DFT results

Cu₂TeI₆ (R-3, No. 148) / HSE06+D3 / a 7.313 Å / c-axis length 21.45 Å / calculated density 5.096 g/cc / average distance from each atom to its closest neighbor 2.580 Å
RbScTe2 (P63/mmc), +1.6% biaxial strain in the (0001) plane / r2SCAN meta-GGA / a 4.396 Å / c-axis length 16.75 Å / calculated density 4.569 g/cc / average distance from each atom to its closest neighbor 3.152 Å / shortest Sc–neighbor distance in the first coordination shell 2.990 Å / maximum distance from Sc to its first-shell neighbors 2.990 Å